WTaTe4, sheet, +0.75% biaxial strain in its plane / GGA-PBE / density of states within about 0.2 eV of the Fermi energy 0.331 states/eV per atom / mean in-plane 2D stress (positive = tensile) 0.811 N/m
PbZrO₂Se in P4/mmm / DFT-LDA / Debye temperature (elastic) 349.0 K